Within r²SCAN, an O atom (bonded to 1 Ga and 2 Zn; to 1 In, 1 Ga and 1 Zn without the defect; 1.63 Å from the defect) at an O vacancy (charge +2; the missing O was bonded to 1 In, 2 Ga and 1 Zn; nearest metals Ga at 1.9 Å, Ga at 2.0 Å, Zn at 2.1 Å, In at 2.5 Å and Zn at 3.7 Å) in underdense amorphous InGaZnO4 of density 5.24 g/cm³ (remark: not checked against measurements; a learned potential made the glass; includes a lasting rearrangement of the glass; without the cell's charged background, about 0.2 eV higher per unit of positive charge; with the core hole its sign may differ) is found to have a ΔE_B(O 1s, initial state) with respect to the pristine-film O average of -0.01 eV and an initial-state ΔBE(O 1s) vs. the same atom without the defect of 0.67 eV.